r2SCAN run on SnCd2SiAs4 (space group I-4, no. 82) finished: atomic volume = 26 Å^3/atom
PBEsol run on In2BPSb2 (space group I-4m2, no. 119) finished: atomic volume = 25 Å^3/atom
vdW-DF-C09 run on Hg2SnSiP4 (space group I-4) finished: atomic volume = 23 Å^3/atom
HSE06 run on IrZrLiGe (space group F-43m, no. 216) finished: atomic volume = 15 Å^3/atom
PBEsol run on Ga5As3Sb2 (space group I-4m2, no. 119) finished: atomic volume = 25 Å^3/atom
HSE06 run on GaBiAg2O4 (space group P-3m1, no. 164) finished: atomic volume = 15 Å^3/atom
r2SCAN run on ZnCuPtTa (space group F-43m, no. 216) finished: atomic volume = 15 Å^3/atom
r2SCAN run on BaN6 (barium azide) (space group Fddd, no. 70) finished: atomic volume = 17 Å^3/atom